Simulation summary

1. In₂Al₂NP₃ [Amm2], -1.5% biaxial strain parallel to (001): GFN1-xTB (tight binding) V/N 21.2 Å3/atom
2. CaAu2GeS4 [I222]: LAK orientationally averaged effective hole mass (harmonic average) 0.613 m₀
3. Zr2TiFe3 [R-3m]: PBEsol+SOC calculated Eg 0.00 eV
4. Ba₄Hg₂BiAsSb₂ [Pm]: HSE06 ΔEf -0.92 eV per atom
5. Sr₃CaBr₈ [I4/mmm], -1.5% strain applied along the [001] axis: PBEsol V/N 31.3 Å3/atom
6. CaSrNF [R3m]: r²SCAN calculated minimum direct band gap 2.034 eV
7. PdTl₂F₆ [Fm3̄m], -0.75% strain applied along the [110] axis: HSE03 calculated minimum direct band gap 2.709 eV
8. Cd₂Hg₂SeS₂Te [Pm]: r²SCAN mass density 6.462 g/cc, avg. NN distance rNN 2.611 angstrom, lattice parameter a 7.080 angstrom, b-axis lattice constant 4.346 angstrom, c lattice constant 7.488 angstrom, ∠(a, c) of the conventional cell 90.09 degrees
9. Au₂Ga₂SeS₃ [Cm]: PBEsol ΔEf -0.36 eV per atom
10. ScSbTe [P4/nmm]: SOGGA calculated Eg 0.00 eV
11. BaCaZnSb₂ [Cmc2₁]: r²SCAN softest optical mode frequency at q = 0 (negative if unstable) 50.50 cm-1
12. FeIr7 [Fm-3m], at 20 GPa: HSE06 (remark: not the ground state) spin polarization ratio near the Fermi energy -8.02 %, highest spin moment of any atom 3.678 Bohr magnetons
13. Te2Se [P63mc], +1% uniaxial strain along [1-100]: GW (G0W0 from r2SCAN) calculated Eg 0.68 eV
14. Pt₃Pd₃Ag₃In₂Ga [Cmm2]: PBEsol compression modulus 164 GPa
15. TiPtCu₄ [F4̄3m]: r²SCAN ΔEf -0.30 eV per atom
16. Hf₂VSe₄Te₂ [P3m1], lattice fixed to that of Hf₂SnSe₄Te₂: optB88-vdW net spin moment 0.14 μB per atom